With DFT-HSE06, we obtain for O vacancy with added N near the amorphous HfO2/amorphous InGa3Zn2O8 interface (a-InGa3Zn2O8 side of interface 1, d = 0.7 Å) (remark: one site in one model; one charge is only metastable; the glass itself may hold the carrier; includes a wider rearrangement of the stack; this method missed its lab check) a (+1/0) charge transition level above the VBM of amorphous InGa3Zn2O8 of 3.09 eV.
Calculations on an O vacancy near the interface of amorphous Al2O3 on amorphous InGa3Zn2O8 (0.8 Å into the amorphous InGa3Zn2O8 from interface 2) with TASK (remark: one site in one model; one charge is only metastable; the glass itself may hold the carrier; a lower structure may be missing; the same calculation in HSE06 missed its lab check) yield a (+2/0) charge transition level above the VBM of amorphous InGa3Zn2O8 of 2.90 eV.